Calculated properties

formula & space group & system & method & result \\
\hline
W & Im-3m & interstitial H at the 1/2⟨111⟩ 71° mixed dislocation, Burgers vector 1/2⟨111⟩, line along ⟨111⟩, glide plane (110), one defect per 8.2 Å of line & GGA-PBEsol & distance between H and its closest neighboring atom at the core 1.94 Å; Löwdin Q(H), core site -0.14 e; separation between the most favourable binding site and the centre of the dislocation core 2.2 Å; excess Voronoi volume of its most stable site in the clean dislocation core 9.0 % \\
gallium mononitride & P63mc & H substituting for N at a mixed (a+c) threading dislocation, slip vector 1/3⟨11-23⟩, slip plane (1-100), line sense [0001], minimum-energy core found, single defect in a cell 10.4 Å long along the line & r²SCAN & dNN(H) at the dislocation core, q = +2 1.67 Å; Löwdin Q(H), core site, charge state +2 -0.11 e; separation between the most favourable binding site and the centre of the dislocation core in charge state +2 4.7 Å; excess Voronoi cell volume in the defect-free core at its preferred segregation site (charge state +2) 3.2 % \\